Relaxed structures from a DFT study of a free-standing 1.75 nm thick (112) film of NbP (I41md); 16 atomic layers, unlike faces with the top one Nb-terminated

They can include metastable forms, forms that only their symmetry keeps from distorting, and reference structures, such as a clean host or a free molecule. Many lattices were held, and may come from another functional.

A film (16 Nb and 16 P atoms), relaxed in PBEsol:
32
Lattice="4.7377 0 0 0 6.2069 0 0 0 30.7" pbc="T T F"
P 3.501 2.312 7.548
P 0.052 5.415 7.548
Nb 2.386 0.107 8.031
Nb 1.167 3.21 8.031
P 1.206 1.437 9.759
P 2.348 4.54 9.759
Nb 3.561 2.326 10.091
Nb 4.73 5.429 10.091
P 3.543 0.54 11.918
P 0.01 3.643 11.918
Nb 1.182 1.42 12.287
Nb 2.371 4.524 12.287
P 2.377 2.742 14.088
P 1.177 5.846 14.088
Nb 3.549 0.516 14.445
Nb 0.005 3.619 14.445
P 0.008 1.832 16.246
P 3.546 4.936 16.246
Nb 2.373 2.711 16.619
Nb 1.18 5.814 16.619
P 2.373 0.924 18.437
P 1.18 4.028 18.437
Nb 0.004 1.805 18.763
Nb 3.549 4.909 18.763
P 0.027 0.017 20.542
P 3.527 3.121 20.542
Nb 2.381 0.897 20.989
Nb 1.172 4 20.989
P 1.16 2.205 22.903
Nb 3.555 3.089 22.932
P 2.393 5.308 22.903
Nb 4.736 6.193 22.932

A film (16 Nb and 16 P atoms), relaxed in r2SCAN:
32
Lattice="4.7377 0 0 0 6.2069 0 0 0 30.7" pbc="T T F"
P 3.483 2.307 7.449
P 0.071 5.411 7.449
Nb 2.389 0.103 7.952
Nb 1.165 3.207 7.952
P 1.208 1.433 9.695
P 2.346 4.537 9.695
Nb 3.562 2.325 10.025
Nb 4.729 5.428 10.025
P 3.55 0.536 11.881
P 0.003 3.64 11.881
Nb 1.188 1.421 12.25
Nb 2.366 4.524 12.25
P 2.371 2.741 14.076
P 1.182 5.844 14.076
Nb 3.555 0.517 14.433
Nb 4.736 3.62 14.433
P 0.003 1.832 16.261
P 3.551 4.936 16.261
Nb 2.367 2.713 16.63
Nb 1.186 5.816 16.63
P 2.369 0.923 18.474
P 1.185 4.027 18.474
Nb 4.736 1.807 18.803
Nb 3.555 4.911 18.803
P 0.021 0.018 20.607
P 3.533 3.121 20.607
Nb 2.373 0.903 21.048
Nb 1.18 4.007 21.048
P 1.15 2.212 23.008
Nb 3.545 3.087 23.008
P 2.403 5.316 23.008
Nb 0.008 6.191 23.008

A film (16 Nb and 16 P atoms, net moment 1.6 μB), relaxed in r2SCAN:
32
Lattice="4.7377 0 0 0 6.2069 0 0 0 30.7" pbc="T T F"
P 3.484 2.302 7.449
P 0.07 5.406 7.449
Nb 2.388 0.099 7.952
Nb 1.165 3.203 7.952
P 1.208 1.43 9.696
P 2.346 4.533 9.696
Nb 3.562 2.321 10.025
Nb 4.729 5.425 10.025
P 3.55 0.532 11.882
P 0.003 3.636 11.882
Nb 1.188 1.417 12.25
Nb 2.365 4.521 12.25
P 2.371 2.738 14.076
P 1.183 5.841 14.076
Nb 3.555 0.514 14.433
Nb 4.736 3.617 14.433
P 0.002 1.831 16.262
P 3.551 4.934 16.262
Nb 2.367 2.711 16.629
Nb 1.186 5.814 16.629
P 2.366 0.922 18.473
P 1.187 4.026 18.473
Nb 4.734 1.807 18.803
Nb 3.557 4.911 18.803
P 0.016 0.016 20.61
P 3.537 3.12 20.61
Nb 2.366 0.901 21.045
Nb 1.187 4.005 21.045
Nb 4.718 0.01 23.016
P 1.184 2.224 22.999
Nb 3.573 3.113 23.016
P 2.369 5.328 22.999
